According to r2SCAN, HfNiGe in P2$_1$/m, monoclinic (remark: doubtful: the average over energy may be far from the value at the Fermi level itself, and can even change the other way) has a density of states within about 0.4 eV of the Fermi level of 0.333 states/eV per atom. At the PBEsol+D3 level, CI$_4$ in Fdd2, orthorhombic shows a volume of 36.0 Å³ per atom. According to PBEsol, ordered GeTe$_{0.5}$S$_{1.5}$ in C2, monoclinic (under uniaxial strain of -1% in the [010] direction) (remark: doubtful) has a hole mass (harmonic mean over directions) of 0.842 m_e. At the r2SCAN level, AuSbO$_2$ in R$\bar{3}$m, rhombohedral shows a lattice constant a of 3.612 Å, a density of 8.455 g/cm³, a shortest distance from Sb to its first shell of neighbours of 2.323 Å and a longest distance from Sb to its first shell of neighbours of 2.323 Å. At the SCAN level, BaAu$_2$HfTe$_4$ in I222, orthorhombic (remark: doubtful: it includes the strain energy of another functional's geometry) shows a formation energy of -0.80 eV per atom. At the PBEsol level, SrLaZnNbO$_6$ in P1, triclinic shows a density of 6.338 g/cm³, a mean distance to the nearest neighbour of 2.069 Å, a lattice constant a of 5.606 Å, a lattice constant b of 5.617 Å, a lattice constant c of 5.623 Å and a mean distance from the Sr site to its 12 nearest neighbours of 2.834 Å. According to PET-OMAD-S (machine-learned potential), ordered Ba$_{0.5}$Ca$_{0.5}$HgAs in P$\bar{3}$m1, trigonal has a volume of 26.3 Å³ per atom. According to WC, CaCoGe in P4/nmm, tetragonal (at 6 gigapascals) has a density of states within about 0.2 eV of the Fermi level of 0.681 states/eV per atom. At the revM11 level, Li2Bi2O2SSe in P4mm shows a calculated smallest direct gap of 6.977 eV. At the HSE06 level, Ti$_2$Rh$_4$Ni$_2$B in I4/mmm, tetragonal (under uniaxial strain of +1% in the [110] direction) shows a density of states within about 0.2 eV of the Fermi level of 0.483 states/eV per atom, an energy relative to the unstrained cell of 0.769 meV/atom and a uniaxial stress, positive in tension of 1.999 GPa. At the PBEsol level, GeSiO$_3$ in P2/c, monoclinic shows a transverse speed of sound in a polycrystal of 2.909 km/s and an elastic Debye temperature of 395.2 K. According to r2SCAN, Ca$_2$TiRh$_3$ in R$\bar{3}$m, rhombohedral ((11$\bar{2}$0) plane strained biaxially by +3.6%) has a strain normal to the (11-20) plane of -2.826 %.